First-principles data

Crystal  Space group  Case  Theory  Remark  Result
Co2 Sr1 Zr1  P4/mmm  in the unit cell of CaZrCo2  r2SCAN  -  magnetic moment 0.34 μB per atom
CsHgBrCl2  P21/m  -  PBEsol  doubtful  hole mass (harmonic mean over directions) 1.518 m_e
Mg2Ni3Si Laves phase  -  -  LDA  -  lowest optical phonon at the zone centre (negative if imaginary) 131.2 cm⁻¹
Bi1 Cd1 Cl6 Cs1  P312  -  r2SCAN  without LO-TO splitting  highest zone-center phonon 249 cm⁻¹
C4 Hf1 Sn1 Zr2  P3m1  -  PBEsol  -  elastic constant C13 113.0 GPa; elastic constant C33 204.9 GPa; elastic constant C44 41.75 GPa; Poisson's ratio (Hill average) 0.357; longitudinal speed of sound in a polycrystal 5.563 km/s; transverse speed of sound in a polycrystal 2.622 km/s
Ge1 Si3 Ta1 W1  P4mm  under biaxial strain of -0.8% in the (100) plane  r2SCAN  -  volume 14.2 Å³ per atom
Cd4SnTe5  I4/mmm  on the lattice of Ca4SnTe5  r2SCAN+SOC  -  density of states within about 0.2 eV of the Fermi level 0.277 states/eV per atom
CrAgTe4  P2/m  -  optPBE-vdW  not the ground state  formation energy -0.07 eV per atom
BaCoCu2O4  P4/mmm  -  r2SCAN  -  volume 14.8 Å³ per atom
S3 Sc2  Fddd  -  r2SCAN  without LO-TO splitting  highest zone-center phonon 376 cm⁻¹
La2RuAlO6  R-3  -  LDA  doubtful: it includes the strain energy of another functional's geometry  formation energy -3.11 eV per atom
LaCdSi  P63/mmc  -  PBEsol  -  density 6.426 g/cm³; mean distance to the nearest neighbour 2.810 Å; lattice constant a 4.421 Å; lattice constant c 8.532 Å; mean distance from the Cd site to its 3 nearest neighbours 2.552 Å
Ag1 Ba1 Zn2  R-3m  -  LDA  -  volume 23.6 Å³ per atom
Fe2CoGe  P4/mmm  -1% biaxial strain in the (100) plane  r2SCAN  -  lattice constant c 3.720 Å; density 8.321 g/cm³; mean distance to the nearest neighbour 2.555 Å; shortest distance from Fe to its first shell of neighbours 2.555 Å; longest distance from Fe to its first shell of neighbours 2.606 Å; strain normal to the (100) plane 1.154 %
HgInBr  F-43m  on the lattice of HgInI  MS2  -  calculated band gap 1.43 eV
SnGe9  Imm2  -  PET-OMAD-S (machine-learned potential)  -  elastic Debye temperature 291.9 K
Al1 Ba1 Pd1 Zn2  Imm2  under 2 GPa  PBEsol  -  density of states within about 0.2 eV of the Fermi level 0.514 states/eV per atom
Hg1 Y1  Pm-3m  -  LDA  without LO-TO splitting  highest zone-center phonon 105 cm⁻¹
Ge2 O3 S1  Cm  -  LDA  -  hole mass (harmonic mean over directions) 0.476 m_e
Zr2PdIn  P4/mmm  -  r2SCAN  -  density 8.355 g/cm³; mean distance to the nearest neighbour 2.956 Å; lattice constant a 3.116 Å; lattice constant c 8.265 Å; mean distance from the In site to its 12 nearest neighbours 3.134 Å
Ag1 As1 Sc2 Se2  I-4m2  in the unit cell of AgGa2AsSe2  PBE0  -  calculated band gap 2.11 eV
O6 Sc1 Sr2 Ta1  P4/mmm  -  TASK  -  electron effective mass 0.67 electron masses
Al1 Ca3 O1  Pm-3m  under uniaxial strain of -1% in the [110] direction  SOGGA  -  lowest optical phonon at the zone centre (negative if imaginary) 148.7 cm⁻¹
CsNaLiAs  R3m  -  B3PW91  -  volume 33.3 Å³ per atom
Ba2 C4 Ca1 Cd1 O12  Pm  -  PBEsol+D3(BJ)  doubtful: it includes the strain energy of another functional's geometry  formation energy -2.26 eV per atom
V3GaN  Cmcm  -  optPBE-vdW  -  formation energy -0.71 eV per atom
Au1 Br3 Cl1 K2  Amm2  -  PBEsol  -  volume 32.0 Å³ per atom
Ce2 H4 Te1  R-3m  -  PBEsol  -  density 6.635 g/cm³; mean distance to the nearest neighbour 2.419 Å; lattice constant a 3.943 Å; lattice constant c 22.97 Å; mean distance from the Ce site to its 7 nearest neighbours 2.364 Å
N3 Ti1 V1 W1  P-6  -  AM05  -  density of states within about 0.2 eV of the Fermi level 0.090 states/eV per atom
CuPt-ordered Ga0.5Al0.5As  -  -  r2SCAN+D3(BJ)  -  calculated band gap 1.37 eV
Ru2TaNbN4  P3m1  -  SevenNet-l3i5 (machine-learned potential)  doubtful: it relaxed to a cell whose proportions differ from the given one's by over 8%; without LO-TO splitting  highest zone-center phonon 698 cm⁻¹
LiGaSeS  I212121  -  PBEsol  -  static dielectric constant 8.3